{"compound": "CoAgSn2", "space_group": "P-3m1", "system": "in the unit cell of CoCuSn2", "method": "r2SCAN", "mean distance to the nearest neighbour [Å]": 2.532, "mean distance from the Ag site to its 8 nearest neighbours [Å]": 2.704}
{"compound": "SrHgAs", "space_group": "P-6m2", "system": "in the unit cell of SrAuAs", "method": "r2SCAN", "mean distance to the nearest neighbour [Å]": 2.838, "mean distance from the Hg site to its 3 nearest neighbours [Å]": 2.570}
{"compound": "KAlSiO4", "space_group": "I-4", "system": "-1.5% equibiaxial strain in (001), other strain components zero", "method": "HSE06", "mean distance to the nearest neighbour [Å]": 1.792, "shortest distance from K to its first shell of neighbours [Å]": 2.734, "longest distance from K to its first shell of neighbours [Å]": 2.734}
{"compound": "AgAl2S4", "space_group": "P-42m", "system": "+1.5% equibiaxial strain in (001), other strain components zero", "method": "r2SCAN", "mean distance to the nearest neighbour [Å]": 2.310, "shortest distance from Ag to its first shell of neighbours [Å]": 2.525, "longest distance from Ag to its first shell of neighbours [Å]": 2.525}
{"compound": "CaNiAl4Ge2", "space_group": "R-3m", "system": "in the unit cell of CaAuAl4Ge2", "method": "r2SCAN", "mean distance to the nearest neighbour [Å]": 2.580, "mean distance from the Ni site to its 8 nearest neighbours [Å]": 2.498}
{"compound": "Mn7NiN2", "space_group": "P4/mmm", "system": "in the unit cell of Mn7PdN2", "method": "PBEsol", "remark": "doubtful", "mean distance to the nearest neighbour [Å]": 2.022, "mean distance from the Ni site to its 12 nearest neighbours [Å]": 2.733}
{"compound": "Fe4ZnGa3", "space_group": "R-3m", "system": "-2.4% uniaxial strain along [1-100], other dimensions held", "method": "PBEsol", "mean distance to the nearest neighbour [Å]": 2.419, "shortest distance from Ga to its first shell of neighbours [Å]": 2.417, "longest distance from Ga to its first shell of neighbours [Å]": 2.488}
{"compound": "ZrTiNi2Ge2", "space_group": "Pmn21", "system": "in the unit cell of HfZrNi2Ge2", "method": "r2SCAN", "mean distance to the nearest neighbour [Å]": 2.514, "mean distance from the Ti site to its 16 nearest neighbours [Å]": 3.036}
{"compound": "BaSrAl4Ge4", "space_group": "Cmmm", "system": "+1.5% [100]/[001] shear strain", "method": "PBEsol", "mean distance to the nearest neighbour [Å]": 2.752, "shortest distance from Ge to its first shell of neighbours [Å]": 2.596, "longest distance from Ge to its first shell of neighbours [Å]": 2.608}
{"compound": "Ba2LaRuO6", "space_group": "R-3", "system": "+1.6% uniaxial strain along [1-100], other dimensions held", "method": "HSE06", "mean distance to the nearest neighbour [Å]": 2.164, "shortest distance from O to its first shell of neighbours [Å]": 1.954, "longest distance from O to its first shell of neighbours [Å]": 1.962}
{"compound": "MnRhPd6", "space_group": "Fmmm", "system": "on the lattice of MnRhNi6", "method": "PBEsol", "mean distance to the nearest neighbour [Å]": 2.474, "mean distance from the Pd site to its 12 nearest neighbours [Å]": 2.507}
{"compound": "Sr2Ni4Si3", "space_group": "I-4m2", "system": "in the unit cell of Sr2Pt4Si3", "method": "r2SCAN", "mean distance to the nearest neighbour [Å]": 2.594, "mean distance from the Ni site to its first shell of neighbours [Å]": 2.450}
{"compound": "cupric oxide", "space_group": "Cmce", "system": "+0.75% [010]/[100] shear strain", "method": "r²SCAN+rVV10", "mean distance to the nearest neighbour [Å]": 1.962, "shortest distance from O to its first shell of neighbours [Å]": 1.962, "longest distance from O to its first shell of neighbours [Å]": 1.965}
{"compound": "MgLa2SnO6", "space_group": "R-3", "system": "in the unit cell of MgLa2VO6", "method": "r2SCAN", "mean distance to the nearest neighbour [Å]": 2.061, "mean distance from the Sn site to its 6 nearest neighbours [Å]": 2.013}
{"compound": "V3Ti2Se7Te3", "space_group": "P3m1", "system": "in the unit cell of Hf3Ti2Se7Te3", "method": "r²SCAN+rVV10", "mean distance to the nearest neighbour [Å]": 2.606, "mean distance from the V site to its 6 nearest neighbours [Å]": 2.628}
{"compound": "Zr4Mo7Ge6", "space_group": "Im-3m", "system": "on the lattice of Zr4Co7Ge6", "method": "PBEsol", "mean distance to the nearest neighbour [Å]": 2.488, "mean distance from the Mo site to its first shell of neighbours [Å]": 2.455}